Computed values

Crystal, Case, Functional, Result
gaseous Zr(NH2)4, name: tetraamidozirconium, ωB97X-D3(BJ), centre-to-ligand Zr–N distance 2.051 Å; smallest N–Zr–N valence angle 108 deg; largest N–Zr–N bond angle 110 deg
intermediate in the aqueous cleavage of the Zr-N bond of ZrF3-NHZr(OH)3 (a cluster model of the oxidised surface of a nitride of Zr) by HF with H3O⁺, "3 further explicit waters, etchant at 1 mol/L, its parts already together, a path on which the metal first binds the new group; at this point: with the bond whole and a new group other than water on the metal", B3LYP-D4/C-PCM, Zr(central)–N(leaving) bond length 2.308 Å; Zr–O bond distance (new bond) 2.267 Å; angle between the newly bound group and the leaving group at the reaction center 93 deg
the first transition state in the aqueous cleavage of the Zr-N bond of Zr(OH)3-NHZr(OH)3 (a cluster model of the oxidised surface of a nitride of Zr) by HF with H3O⁺, "3 further explicit waters, etchant at 1 mol/L, its parts already together, a path on which the metal first binds the new group; at this point: Zr-F forms", B3LYP-D4/C-PCM, Zr(central)–N(leaving) bond length 2.252 Å; imaginary frequency magnitude 116 cm-1; Zr···F distance for the bond being formed 2.925 Å; forming bond–leaving group bond angle 101 deg